HISS run on monoclinic ZrO2 in P21/c, Pd on Zr's site, net spin 1 μB at charge -1 and 0 μB at charge -2, in a metastable form at charge -2 (remark: a lower electronic state was found; the host also self-traps holes; such values missed their lab check) finished: Eem for hole capture at q = -2 (vertical, if radiative) = 2.50 eV, vertical photoionization energy for hole emission from charge state -1 = 4.79 eV
HSE06 (partly with r2SCAN force constants) + T-matrix run on zinc-blende boron arsenide, Mg-on-B substitution, in the q = -1 charge state (remark: not checked against measurements) finished: lowest phonon resonance frequency (sharp or broad resonance) in the scattering phase shifts = 3.3 THz
rev-vdW-DF2 run on adsorbate-free Si(100) with tilted dimers in a p(2×2) arrangement, band of the symmetric Hf-C stretch of CH bonded to two C and Hf (one mode per cell) at the reacting site after the step HfCp(NMe2)3 → Hf(C5H5)(NMe2)2* + NMe2*, cell covering 1.2 square nanometres (remark: not checked against measurements; the product may have lower forms) finished: IIR per cell (E ⊥ surface) = 0.3 km/mol
binary-encounter-Bethe (BEB) theory on Hartree-Fock orbitals with an ωB97M-V threshold run on gaseous AsMe2(OSiMe3), name: dimethyl(trimethylsiloxy)arsine (remark: not checked against measurements) finished: electron collisional ionisation rate coefficient in a Maxwellian plasma with kT_e = 2 eV = 5.4e-16 m³/s, electron collisional ionisation rate coefficient in a Maxwellian plasma with kT_e = 3 eV = 4.2e-15 m³/s, electron collisional ionisation rate coefficient in a Maxwellian plasma with kT_e = 5 eV = 2.8e-14 m³/s, electron collisional ionisation rate coefficient in a Maxwellian plasma with kT_e = 10 eV = 1.5e-13 m³/s
GGA-PBEsol run on diffusion of the pair of substitutional S and a vacancy on Cu sites along the Σ5 (310)[001] symmetric tilt grain boundary in θ-CuAl2 (remark: not checked against measurements; the defect's lowest form includes an antisite, and might come apart; a lower path may exist) finished: energy barrier to migration along [001] = 1.36 eV
harmonic transition-state theory on optB88-vdW//rev-vdW-DF2 run on Rh(CH₂CHCH₂)(ad) + H(ad) → Rh(ad) + CH₃CHCH₂(ad) on Rh(100) (remark: the same calculation in rev-vdW-DF2 missed its lab check on barriers; the saddle is only one stage's, and another may be higher; DFT didn't follow the whole path) finished: log10 of the forward rate constant in s⁻¹ at 200 °C, per site at unit coverages = 5.2, log10 of the forward rate constant in s⁻¹ at 300 °C, per site at unit coverages = 6.6, log10 of the forward rate constant in s⁻¹ at 400 °C, per site at unit coverages = 7.6, lg(k_rev/s⁻¹) at 300 °C, site-normalised, unit coverages = 9.5
r2SCAN on HSE06 geometries run on α-Al2O3 in R-3c, interstitial Ta, charge +2, spin 1/2, about Ci symmetry, nucleus: Al with 6 O at 1.77 to 2.22 Å, 2.33 Å from the atom with the most spin, mean of 2 alike (remark: this charge is never the stable one) finished: e²qQ/h of ²⁷Al = -11.3 MHz, Voronoi spin population of the atom = 0.005 electrons
r2SCAN meta-GGA run on amorphous indium-zinc oxide (1:2 In:Zn), O atom (neighbours Zn at 1.98 Å (which has 4 O), Zn at 2.00 Å (5 O), In at 2.21 Å (6 O), In at 2.36 Å (6 O)), quenched, defect-free, sample ID 7 (remark: not checked against measurements; a learned potential made the glass) finished: initial-state O 1s core-level binding energy shift relative to the O average in the defect-free film = 0.03 eV